{"compound": "theta-Al2O3", "system": "(v_Al–v_O) defect complex, charge -2, spin 1/2, on the Al site with 4 O at a mean 1.77 Å and the O site with 3 Al at a mean 1.83 Å, about Cs symmetry, nucleus: Al with 6 O at 1.84 to 1.96 Å, part of the defect, 4.75 Å from the atom with the most spin", "method": "HSE06", "remark": "the isotropic part lacks core polarization", "²⁷Al isotropic hyperfine coupling constant [MHz]": -0.41, "axial part b of the aluminum-27 hyperfine interaction (A∥ = A_iso + 2b) [MHz]": 0.28}